Calculated properties

Q: What does DFT-r2SCAN give for CdZn2SeTe2 (Cm, no. 8) (on the lattice of CdZn2STe2) (remark: without LO-TO splitting)?
A: The top zone-centre optical mode is 222 1/cm.